DFT results

Q: What does DFT (PBE) give for Lu3Mn3Ga2Si (#174) ((0001)-layered antiferromagnetic order) (remark: doubtful: it includes the strain energy of another functional's geometry)?
A: The energy relative to the ferromagnetic start is 53.33 meV per Mn atom.

Q: What does SevenNet-l3i5 (machine-learned potential) give for IrCo9Al2 (#164) (at 2.5 gigapascals)?
A: The volume is 11.4 Å³ per atom.

Q: What does DFT (PBE) give for Eu2STe (P4/mmm) (+2% uniaxial strain along [001], other dimensions held)?
A: The calculated band gap is 0.00 eV.

Q: What does HSE06 hybrid DFT give for ordered MgSn0.5Ge0.5O3 (#146) (at 4 gigapascals)?
A: The calculated band gap is 5.14 eV.

Q: What does DFT (PBEsol) give for Ba3ZrNb2O9 (#123)?
A: The density of states within about 0.4 eV of the Fermi level is 0.178 states/eV per atom.

In experiments on HfO2 (phase not stated), the static permittivity is 25 (bulk value).
Task: estimate the DFT (PBEsol) result for rutile HfO2 (P42/mnm).
Answer: static permittivity 26.1

Task: estimate the DFT (PBEsol) result for GaAlN2 (P4/mmm).
Answer: lowest optical phonon at the zone centre (negative if imaginary) 223.4 cm⁻¹

Q: What does GFN1-xTB (tight binding) give for a 2D slab of ordered Mo0.25W0.75S0.5Se1.5 (+2% in-plane biaxial strain) (remark: doubtful)?
A: The hole mass (harmonic mean over directions) is 1.517 m_e.

Task: estimate the GFN1-xTB (tight binding) result for WS2 (P63/mmc) (-1% biaxial strain in the (0001) plane).
Answer: energy relative to the unstrained cell 2.611 meV/atom and mean in-plane stress, positive in tension -2.471 GPa

Task: estimate the SevenNet-0 (machine-learned potential) result for Li3Al2Bi2 (#12) (remark: without LO-TO splitting).
Answer: top optical phonon 334 cm⁻¹

Q: What does PET-OMat-S (machine-learned potential) give for Mn2SeTe (P2/m) (+1.5% uniaxial strain along [001])?
A: The energy relative to the unstrained cell is 1.154 meV/atom and the uniaxial stress, positive in tension is 1.063 GPa.

Q: What does DFT (PBEsol) give for TiNbO4 (#119)?
A: The net moment is 0.10 μB per atom.

Q: What does PBE+SOC give for a 2D slab of ordered Mg0.5Cd0.5Cl2 (uniaxial ΔL/L0 = +2% along the in-plane direction orthogonal to a shortest lattice vector)?
A: The calculated band gap is 4.29 eV.

Task: estimate the PET-OMAD-S (machine-learned potential) result for InGa2P3 (#44) (at 2 gigapascals).
Answer: volume 21.2 Å³ per atom

Q: What does DFT (PBEsol) give for Nd2ZnTiO6 (#123) (at 15 gigapascals)?
A: The volume is 10.9 Å³ per atom.

Q: What does PBE+D3(BJ) give for cesium tin(IV) iodide double perovskite (+2% strain along the [111] axis, no transverse cell relaxation)?
A: The calculated band gap is 0.31 eV.